Computed values

[PBEsol] Pt2Ag7 [I4/mmm, No. 139]: average volume per atom = 16.1 Å3/atom